DFT results

tetragonal ordered In₀.₅Al₀.₅P (P4̄m2), Co(In) / DFT (r2SCAN) / μ_Co in the PAW sphere at defect charge state q = -1: 2.25 μ_B / μ_Co in the PAW sphere at defect charge state q = -2: 1.75 μ_B
A-type La₂O₃, Coᵢ / DFT (r2SCAN) (remark: a lower state may be missing) / μ_Co in the PAW sphere at defect charge state q = +1: 1.91 μ_B / μ_Co in the PAW sphere at defect charge state q = -2: 0.03 μ_B